DFT results

compound, symmetry, system, functional, remark, result
cubic NbMoCr₄, "F-43m, No. 216", "neutral Mo antisite on the Cr site (MoCr), supercell size: 24 atoms", PBEsol, -, electronic DOS in a window of about ±0.4 eV centered on the Fermi energy 1.259 states/eV per atom
trigonal Rh₂Pt, "P-3m1, No. 164", -, r2SCAN+rVV10, -, electronic DOS in a window of about ±0.4 eV centered on the Fermi energy 1.473 states/eV per atom
A15 triniobium germanide, "Pm-3n, No. 223", "Ta atom occupying a Ge lattice site (TaGe), 1 out of 8", HISS, -, electronic DOS in a window of about ±0.4 eV centered on the Fermi energy 0.720 states/eV per atom
ZrS2, -, "V substituting for Zr in a sheet, 6.25% V", HISS, -, total spin magnetic moment of the cell 1 μB; largest atomic spin magnetic moment 1.073 μB
monoclinic La₃Al₃TlSn₂, "Cm, No. 8", -, optB88-vdW, -, electronic DOS in a window of about ±0.4 eV centered on the Fermi energy 0.418 states/eV per atom
tetragonal WVO₄, "P-42₁m, No. 113", "(001) surface, thickness t = 11.1 Å", PBEsol, doubtful: the cell isn't fully relaxed, magnetization M 0.2 μB per atom
tetragonal Y₂TiNbSi₂, "P-4m2, No. 115", "neutral Si vacancy (VSi), supercell size: 24 atoms", r²SCAN, -, electronic DOS in a window of about ±0.4 eV centered on the Fermi energy 0.664 states/eV per atom; largest atomic spin magnetic moment 0.516 μB
melilite-type Sr₂MnSi₂O₇, -, "neutral O vacancy (VO) (site 1 of 3), 48-site supercell, all Δμ = 0 relative to the elemental phases", r2SCAN+rVV10, doubtful: it includes the strain energy of another functional's geometry, defect formation energy 5.8 eV
Ru3Ni, P-6m2, "(11-20) surface, 4.0 Å film", HSE06, -, theoretical E_gap 0.0 eV
tetragonal SrCa₂YPd, "P4/mmm, No. 123", "neutral Sr interstitial (Srᵢ), 30-site supercell, all Δμ = 0 relative to the elemental phases", PET-MAD-S 1.6 (machine-learned potential), -, defect formation energy -0.4 eV
rhombohedral Ti₂NbMo₃N₆, "R3, No. 146", "Zr atom occupying a Ti lattice site (ZrTi) (site 1 of 2), 1 out of 8", PET-MAD-S 1.6 (machine-learned potential), -, ΔE_sub 0.2 eV
CaCu2In, Pmma, "(001) surface, 7.2 Å film", PBEsol, -, electronic DOS in a window of about ±0.2 eV centered on the Fermi energy 0.693 states/eV per atom
tetragonal TaRh, "P4/nmm, No. 129", -, r²SCAN, -, a-axis length 3.261 angstrom; c-axis length 6.026 angstrom
AgBSe2, I-42d, "(110) surface, 4.0 Å film", r2SCAN+D3(BJ)-ATM, -, surface formation energy 0.3 J m-2
tetragonal Zr₂Nb₂Pd, "I4/mmm, No. 139", "neutral Zr vacancy (VZr), supercell size: 25 atoms", r²SCAN, -, average outward relaxation of the first-neighbor shell around the defect 0.013 angstrom; max. displacement of host atoms 0.164 angstrom
Cd5Se4Te, I-4, "(100) surface, 19.5 Å film", LDA, -, conduction band minimum below the vacuum level 5.3 eV